α-cristobalite SiO2(101) surface with 4.9 single silanol groups per nm², band of the wag of CH2 bonded to C and Ru (the higher in wavenumber of 2 such; one mode per cell) at the reacting site after the step O-H* + Ru(EtCp)(dmpd) → O-Ru(dmpd)* + EtCpH (dmpd = 2,4-dimethylpentadienyl), 1.6 nm² surface cell / r2SCAN+rVV10 (remark: such values missed their lab check in r2SCAN+rVV10; the product may have lower forms) / harmonic wavenumber: 1057 cm-1
a-InGaZnO4 (6.9 OH/nm²), band of the antisymmetric Si-O stretch of O bonded to Ga and Si (mixed with the Ga-O stretch of O bonded to Ga and Si; one mode per cell) at the reacting site after the step O-H* + O-SiH3* → (O)2SiH2* + H2 (earlier: SiH3(NiPr2) binds at O-H and loses NiPr2 as HNiPr2), 1.2 nm² surface cell / r2SCAN+rVV10 (remark: such values missed their lab check in r2SCAN+rVV10; one small patch, and a learned potential made the glass; the product may have lower forms) / harmonic wavenumber: 979 cm-1 / harmonic wavenumber with D in place of H: 968 cm-1
otherwise H-covered Si(001)-2×1 with a top layer of Ge, band of the twist of SiH2 bonded to two Ge (one mode per cell) at the reacting site before the step SiH2* → Si* + H2(g) (bridging the two atoms of one dimer (Ge and Ge)), 2.4 nm² surface cell / GGA-PBEsol / harmonic wavenumber: 527 cm-1
amorphous Si3N4 at surface coverages of 4.3 nm⁻² for NH2 and 4.3 nm⁻² for NH, band of the Si-N stretch of NH2 bonded to Si (mixed with the motion of the slab's own bonds; 4 modes per cell) at the reacting site before the step N-H* + HfCl4 → N-HfCl3* + HCl, 1.2 nm² surface cell / r2SCAN+rVV10 (remark: such values missed their lab check in r2SCAN+rVV10; one small patch, and a learned potential made the glass) / harmonic wavenumber (intensity-weighted mean): 791 cm-1 / harmonic wavenumber with D in place of H: 727 cm-1